Calculated properties

compound; space group; system; method; remark; result
Co2Si; Pnma; randomly placed Si atoms on Co sites, 3.1 per 100 lattice sites, or 5% of the Co sites, begun with parallel moments, atoms at rest, averaged over directions, two spin channels in parallel; PBEsol + Kubo-Greenwood; "may be somewhat high, as the method gives the perfect crystal a resistivity too; spin mixing could raise it; unreliable and perhaps mostly an artifact, as the method gives even the perfect crystal a sizable resistivity; the host has few or slow carriers, so it may be off severalfold; any ferromagnetism of this host is weak, and may not be real"; "residual resistivity ρ_0 132 μΩ·cm; specific residual resistivity of the defects ρ_0/c 42 μΩ cm per % of sites"
tantalum nitride Ta2N; #164; tungsten atoms randomly occupying tantalum lattice sites, 12.1 per 100 lattice sites, or 18% of the Ta sites, atoms at rest, averaged over directions; LDA + Kubo-Greenwood on PBEsol geometries; -; "residual resistivity ρ_0 25.7 μΩ·cm; specific residual resistivity of the defects ρ_0/c 2.1 μΩ cm per % of sites"
hafnium silicide Hf2Si; #140; vacancies created by randomly removing Hf atoms, 6.2 per 100 lattice sites, or 9% of the Hf sites, atoms at rest, averaged over directions; r2SCAN + Kubo-Greenwood on PBEsol geometries; not fully relaxed; "residual resistivity ρ_0 154 μΩ·cm; specific residual resistivity of the defects ρ_0/c 25 μΩ cm per % of sites"
Al; #225; fluorine atoms randomly occupying aluminum lattice sites, 5.8 per 100 lattice sites, atoms at rest, averaged over directions; PBEsol + Kubo-Greenwood; many defects may have changed form on relaxing; "residual resistivity ρ_0 19.3 μΩ·cm; specific residual resistivity of the defects ρ_0/c 3.3 μΩ cm per % of sites"
NiAl; Pm-3m; randomly placed B atoms on Al sites, 6.1 per 100 lattice sites, or 12% of the Al sites, atoms at rest, averaged over directions; LDA + Kubo-Greenwood on PBEsol geometries; many defects may have changed form on relaxing; "residual resistivity ρ_0 34.8 μΩ·cm; specific residual resistivity of the defects ρ_0/c 5.7 μΩ cm per % of sites"
W; #229; germanium atoms randomly occupying tungsten lattice sites, 6.0 per 100 lattice sites, atoms at rest, averaged over directions; PBEsol + Kubo-Greenwood; spin-orbit coupling, which is left out, would probably raise it; "residual resistivity ρ_0 66.8 μΩ·cm; specific residual resistivity of the defects ρ_0/c 11 μΩ cm per % of sites"
CoAl intermetallic; #221; antisite mixing between the sublattices, long-range order parameter 0.51, where 1 is ordered and 0 random, begun with parallel moments, atoms at rest, averaged over directions, two spin channels in parallel; PBEsol + Kubo-Greenwood; "not checked against measurements; spin mixing could raise it; functionals differ widely on it; a cell changed shape, which a film might not allow"; residual resistivity ρ_0 145 μΩ·cm
Rh; Fm-3m; randomly placed Sb atoms on Rh sites, 2.9 per 100 lattice sites, atoms at rest, averaged over directions; PBEsol + Kubo-Greenwood; -; "residual resistivity ρ_0 10.9 μΩ·cm; specific residual resistivity of the defects ρ_0/c 3.8 μΩ cm per % of sites"